DFT results

Crystal & Symmetry & Case & Method & Remark & Result \\
\hline
monoclinic Ga2AlPAs2 & C2 & V_As^{0} (site 3 of 4), 48-atom simulation cell & TASK & - & theoretical energy gap between occupied and unoccupied states 0.777 eV \\
cubic BaSiF6 & Fm-3m & (110) surface, d_slab = 6.0 Å & PBEsol & - & theoretical energy band gap 5.8 eV \\
monoclinic Ga6PSb5 & C2 & - & PET-OMat-S (machine-learned potential) & - & bulk modulus 48 GPa \\
tetragonal WCo3Al2 & P4/mmm & (101) surface, d_slab = 10.5 Å & r2SCAN & doubtful & net spin moment 0.1 μ_B/atom \\